Task: estimate the HSE06 result for InAl4P3As2 [Imm2] (-2.4% biaxial strain in the (001) plane).
Answer: calculated electronic band gap 2.0 eV

Q: What does LDA+U give for DyMn2Si2 [I4/mmm] (remark: doubtful: the cell isn't fully relaxed)?
A: The mean density of states in a window of roughly ±0.2 eV centred on E_F is 1.603 states/eV per atom, the spin polarization near E_F is -56.62 % and the largest atomic spin magnetic moment is 4.461 μB.